DFT results

With HISS + transition-state theory with r2SCAN prefactors, we obtain for interstitial H in a non-crystalline In-Ga-Zn mixed oxide (In:Ga:Zn = 3:1:1 by moles of metal) (sample #2, 168 atoms) (remark: a learned potential made the glass; the activation energy is too high, to judge by measurements; the highest saddle's energy is only estimated) a log10 of the defect's diffusivity in cm²/s (charge +1, at 100 °C) of -19.8, a log10 of the defect's diffusivity in cm²/s (charge +1, at 200 °C) of -15.8, a log10 of the defect's diffusivity in cm²/s (charge +1, at 300 °C) of -13.2 and a log10 of the defect's diffusivity in cm²/s (charge +1, at 400 °C) of -11.3. With r2SCAN + transition-state theory, we obtain for oxygen vacancy in amorphous In–Ga–Zn–O (In:Ga:Zn = 1:3:6) (mean value over samples) (remark: a learned potential made the glass; not checked against measurements) a log10 of the defect's diffusivity in cm²/s (at 100 °C, Fermi level at the conduction band minimum, with trapping at charge 0) of -21.1, a log10 of the defect's diffusivity in cm²/s (at 200 °C, Fermi level at the conduction band minimum, with trapping at charge 0) of -17.0, a log10 of the defect's diffusivity in cm²/s (at 300 °C, Fermi level at the conduction band minimum, with trapping at charge 0) of -14.3 and a log10 of the defect's diffusivity in cm²/s (at 400 °C, Fermi level at the conduction band minimum, with trapping at charge 0) of -12.4.